{"formula": "slab model of the orthorhombic Pca21 ZrO₂ (001) surface (free-standing, 8 cation layers)", "case": "polar axis [001], 2 H₂O added to each side of the 27 Å² surface cell, positive and negative refer to the as-cut polarization", "xc": "r2SCAN+rVV10", "remark": "not checked against measurements; the film left that phase as it relaxed, and what it became depends on the search", "cation interlayer relaxation Δd_7,8 vs. bulk (counted from the P+ surface) [%]": 8.8}